DFT results

r2SCAN meta-GGA gives thortveitite-type calcium pyroarsenate a density of 3.59 g/cm3, an energy above the convex hull of competing phases of 11 meV per atom and a cohesive energy E$_{c}$ of 4.94 eV atom⁻¹.